## MgO (Fm-3m), Al on Mg's site next to a vacancy of Mg, charge +1, spin 1, about C2v symmetry, nucleus: Mg with 6 O at 2.05 to 2.14 Å, 2.14 Å from the atom with the most spin, mean of 4 alike
hybrid DFT (HSE06) results
remark: the sign means little, as η is near 1
²⁵Mg quadrupolar coupling constant C_Q: -2.84 MHz
asymmetry parameter η: 0.94

## wurtzite GaN (P63mc), Cd on Ga's site next to Fe on Ga's site, charge -1, spin 5/2, about Cs symmetry, nucleus: Ga with 4 N at 1.90 to 1.96 Å, 3.2 Å from the atom with the most spin, mean of 2 alike
DD-PBE0 on HSE06 geometries results
C_Q(⁶⁹Ga): -10.5 MHz
net spin within the atom's Voronoi cell: 0.015 electrons

## the product complex of the gas-phase ligand exchange Ti(N(CH3)2)4 + Al(CH3)2Cl → Ti(N(CH3)2)3Cl + Al(N(CH3)2)(CH3)2, singlet
ωB97M-V//ωB97X-D3(BJ) results
remark: not checked against measurements
H_rel (298 K, separated reactants as zero): -158.2 kJ/mol

## InAl3P4 (P-43m), Sn on P's site, an ordered alloy
DD-RSH-CAM results
nearest-neighbor Sn-Al distance (charge state +2): 2.64 Å
off-center displacement of Sn (charge state +2): 0.35 Å
nearest-neighbor Sn-Al distance (charge state +1): 2.61 Å
off-center displacement of Sn (charge state +1): 0.24 Å
nearest-neighbor Sn-Al distance (charge state 0): 2.58 Å
off-center displacement of Sn (charge state 0): 0.10 Å

## interstitial H near the interface of HfO2 on In-terminated InAs(001), 1.8 Å into the InAs from interface 1, the upper cation-terminated (001) face of InAs against HfO2, bonded to 1 O at charge +1, bonded to 1 In at charge -1
TASK results
remark: one site in one model; one charge is only metastable; its depth differs with its charge; the same calculation in HSE06 missed its lab check
Fermi level position above the InAs VBM where the stable charge state changes between +1 and 0: 2.24 eV
Fermi level position above the InAs VBM where the stable charge state changes between +1 and -1: 1.19 eV

## GeO2-covered Ge(001), Ge atom (bonded to 1 H at 1.66 Å and 3 Ge at 2.47 to 2.49 Å; bonded to the added H; 3.2 Å into the Ge from the interface) at interstitial H (charge +1; 4.1 Å into the Ge from the interface) in a stack
hybrid DFT (HSE06) results
remark: one small model of the interface
q_IAO(Ge) in the ground state: 0.18 e

## regular Hf atom (as a self-trapping site) near the interface of HfO2/nitrided SiO2 on Si(001), 0.5 Å into the amorphous SiO2 from interface 3, the second interface of SiO2 with HfO2, at a site bonded to 2 N + 3 O
hybrid DFT (HSE06) results
remark: one site in one model; shallow levels aren't counted
q for all E_F within the Si band gap: 0.00 e

## cyclo[C(CH3)(SiI2)CHCHCHCH]* dissociation to cyclo[C(CH3)(SiI)CHCHCHCH]* + I* over the Sc/Si-terminated (010) surface of ScSi (indexed with c < a < b)
RPBE//rev-vdW-DF2 results
remark: a pose with a barely broken bond is lower; further bonds break past the saddle
activation barrier relative to the adsorbed reactant: 0.24 eV

## non-crystalline Ga2O3, O atom (bonded to 3 Ga; 2.64 Å from the defect) at an O vacancy with one H 3.0 Å away (charge -1; as H on metal; the missing O was bonded to 3 Ga; the metals nearest to the vacant site are Ga at 1.5 Å, Ga at 1.8 Å, Ga at 2.3 Å, Ga at 3.2 Å and Ga at 3.5 Å)
DFT (r2SCAN) results
remark: such values missed their lab check; a learned potential made the glass; metals trap two of the electrons
¹⁷O quadrupolar coupling constant C_Q: 5.35 MHz
electric field gradient asymmetry parameter: 0.46

## gas-phase ion-pair formation e⁻ + V(NMe2)2 → V(NMe2)⁻ + NMe2⁺ (rearranged) + e⁻
r2SCAN-D4//ωB97X-D3(BJ) results
remark: not checked against measurements
thermochemical threshold at 0 K: 8.73 eV

## Mo (Im-3m), Al-H pair (Al on Mo's site and interstitial H), 108-site supercell, 4.76 Å apart, sharing 1 host neighbour, H beside 4 Mo
DFT (r2SCAN) results
minimum H-Mo distance: 1.83 Å

## amorphous mixed oxide of indium, gallium and zinc in the atomic proportions 5:1:3, O atom (neighbours Zn at 1.89 Å (which has 4 O), Zn at 2.01 Å (4 O), Zn at 2.02 Å (4 O), In at 2.31 Å (5 O); 3.3 Å from the defect) at an O vacancy (charge +2; the missing O was bonded to 2 In and 2 Zn; nearest metals In at 2.1 Å, Zn at 2.4 Å, In at 2.5 Å, Zn at 2.7 Å and Zn at 2.9 Å)
LAK with a full core hole on r2SCAN geometries results
remark: such values missed their lab check; a learned potential made the glass; includes a lasting rearrangement of the glass
shift in the O K-edge absorption threshold with respect to the same atom without the defect: -0.20 eV
change in oxygen K-edge X-ray absorption centroid energy from that of the same atom without the defect: 0.08 eV

## W (No. 223), diffusion of interstitial carbon
DFT (r2SCAN) results
remark: this method missed its lab check on diffusivities
migration energy for three-dimensional diffusion excluding zero-point energy: 0.81 eV
3D migration energy barrier E_m with zero-point correction: 0.78 eV

## bare WC(0001), ending in W, ordered monolayer of the thiol C10H5F17S (R-SH → RS* + ½ H2, R = 1H,1H,2H,2H-perfluorodecyl)
r2SCAN+rVV10 on rev-vdW-DF2 geometries results
remark: not checked against measurements; a small difference, which magnifies errors
reaction energy ΔE_r per molecule inserted into the monolayer (from 2.28 to 2.73 molecules/nm², negative if downhill): -3.2 eV
reaction energy ΔE_r per molecule inserted into the monolayer (from 2.73 to 3.42 molecules/nm², negative if downhill): -3.2 eV

## Al_Ge in free-standing puckered monolayer GeSe
rev-vdW-DF2 results
remark: not checked against measurements
formation energy when neutral (from fcc Al and diamond-structure Ge): -0.27 eV

## CH3CH(ads) → CH3C(ads) + H(ads) on HfN(100) with mixed Hf/N termination
optB88-vdW//rev-vdW-DF2 results
remark: the same calculation in rev-vdW-DF2 missed its lab check
activation barrier relative to the adsorbed reactant: 1.44 eV

## amorphous mixed oxide of indium, gallium and zinc in the atomic proportions 4:1:1, O atom (bonded to 2 In and 1 Ga; 2.84 Å from the defect) at interstitial H (charge -1; as H on metal; nearest metals Zn at 1.7 Å, In at 1.8 Å, Ga at 2.8 Å, In at 3.3 Å and In at 3.4 Å)
DFT (r2SCAN) results
remark: such values missed their lab check; a learned potential made the glass; usually not the lowest form at this charge
¹⁷O quadrupolar coupling constant C_Q: 4.67 MHz
electric field gradient asymmetry parameter: 0.66

## amorphous In-Ga oxide (In:Ga = 2:1), O atom (bonded to 3 In and 1 Ga; 3.64 Å from the defect) at an O vacancy (charge +2; the missing O was bonded to 4 In; nearest metals In at 2.2 Å, In at 2.3 Å, In at 2.3 Å, In at 2.5 Å and In at 3.6 Å)
LAK on r2SCAN geometries results
remark: such values missed their lab check; a learned potential made the glass
¹⁷O quadrupolar coupling constant C_Q: 1.80 MHz

## F adatom on the Rh(111) surface with an initial Zn areal density of 11.9 nm⁻², 1.01 nm² cell
rev-vdW-DF2 results
remark: the surface itself rearranges; the layer rearranges into a higher form than its reference, and a lower one may exist
net Bader charge of the adsorbate: -0.73 e
adsorption-induced work function change: 0.15 eV
highest unscaled harmonic adsorbate frequency ω_max: 340 cm^-1

## O vacancy near the interface of SiO2 on Si0.75Ge0.25(001) at the in-plane lattice constant of Si, 0.4 Å into the amorphous SiO2 from interface 1, at a site bonded to 2 Si
DFT (r2SCAN) results
remark: one site in one model; the same calculation in HSE06 missed its lab check
effective correlation energy U_eff at charge state +1: -2.60 eV

## wz-GaN:Ca,Si with 16.7% Ca and 16.7% Si as percentages of all cation sites, (0001) film at -2% biaxial strain, one quasi-random Ga32Ca8Si8N48 cell, uniform polarization reversal through the layered hexagonal structure
DFT (r2SCAN) results
remark: not checked against measurements
transition-state energy for polarization switching, relative to the initial polar state: 524.4 meV per formula unit
energy of the switched state referenced to the as-built state, dopants staying on the same sites: -5.0 meV per formula unit
spontaneous polarization P_s (half the switched charge along c): 134.9 μC/cm2

## transition state in the aqueous oxidation of the Ge-Ge bond of Ge(SiH3)2(OH)-GeH3 (a cluster model of SiGe) by H2O2, 3 further explicit waters, etchant at 1 mol/L, one-step oxidation; at this point: 2 Ge-O bonds form, Ge-Ge breaks and O-O breaks
B3LYP-D4/C-PCM results
d(Ge–Ge) for the bond to the leaving group: 2.520 Å
magnitude of the imaginary frequency ν‡: 355 cm^-1
incipient Ge–O bond length: 2.166 Å
angle between the incoming and leaving groups at the reaction center: 65 °

## gaseous MgF(OH), name: fluoro(hydroxo)magnesium
G0W0@ωB97X-D3(BJ)//ωB97X-D3(BJ) results
remark: not checked against measurements
binding energy of the occupied level numbered 2 from the HOMO, degenerate sets counted once: 13.5 eV
binding energy of the occupied level numbered 3 from the HOMO, degenerate sets counted once: 14.2 eV
binding energy of the occupied level numbered 4 from the HOMO, degenerate sets counted once: 16.6 eV
binding energy of the occupied level numbered 5 from the HOMO, degenerate sets counted once: 29.7 eV
binding energy of the occupied level numbered 6 from the HOMO, degenerate sets counted once: 34.4 eV

## SnSSe (Se-Sn-S upward) on ZrS2, AbC CaB stacked heterobilayer, sites lettered from the bottom, anions in capitals, strained to a common lattice
HSE06-D3(BJ) on r2SCAN+rVV10 geometries results
remark: not checked against measurements; sensitive to the layer spacing, which this method didn't relax
ΔE relative to AbC AbC stacking: 113.83 meV per unit cell